First-principles data

According to a mean-field microkinetic model on RPBE//rev-vdW-DF2 (worse than guessing on published processes), thermal ALD of CoSi2 on Si-terminated CoSi2(111) from Co2(CO)8, then SiH4 (doses: 10 Pa for 2 s then 100 Pa for 10 s, with 5 s purges) (remark: this model missed its lab check; growth from the precursor alone may be false; the model has no sink for the precursor's carbon, so any that stays limits growth; no growth of CoSi2, with solid SiC favoured; that may be false, as this functional puts deposition too far uphill; not yet steady) has a net growth per cycle of cobalt at a deposition temperature of 100 °C of 0.00 atoms/nm² and a net growth per cycle of silicon at a deposition temperature of 100 °C of 0.00 atoms/nm².
According to a mean-field microkinetic model on optB88-vdW//rev-vdW-DF2 (worse than guessing on published processes), CoSi thermal ALD with alternating CoCl2 and SiH4 pulses, CoCl2 first, on CoSi(100) with mixed Co–Si termination (doses: 10 Pa for 2 s then 100 Pa for 10 s, with 5 s purges) (remark: this model missed its lab check; growth from the precursor alone may be false; some by-products' volatility is assumed; no growth of CoSi; that may be false, as this functional puts deposition too far uphill) has a net growth per cycle of cobalt at a deposition temperature of 100 °C of 0.051 atoms/nm² and a net growth per cycle of silicon at a deposition temperature of 100 °C of 0.10 atoms/nm².